DFT results

| crystal | symmetry | method | color coordinate L* | redness (a*) | CIELAB b* (+ yellow, − blue) | chroma C* |
|---|---|---|---|---|---|---|
| Mg3Ni4Ga2 | C2/m, no. 12 | DFT-r2SCAN | 79 | 2 | 11 | 11 |
| ScNiRhGa | F-43m | DFT-r2SCAN | 71 | 1 | 0.00 | 1 |
| La3Ni4Al7 | C2/m | DFT-r2SCAN | 80 | 2 | 3 | 4 |
| PdAu2Zn | I4/mmm, no. 139 | DFT-r2SCAN | 83 | 0.00 | 10 | 10 |
| Ta4CuGaC2 | P-6m2, no. 187 | DFT-r2SCAN | 76 | 4 | 5 | 6 |
| Ba3Pt7Cu2 | R-3m, no. 166 | DFT-r2SCAN | 80 | 1 | 4 | 4 |
| TiPo | P6_3/mmc, no. 194 | DFT-r2SCAN | 63 | 0.00 | 0.00 | 0.00 |
| Y2Pt3Al4Si | P-4m2, no. 115 | DFT-r2SCAN | 79 | -1 | 7 | 7 |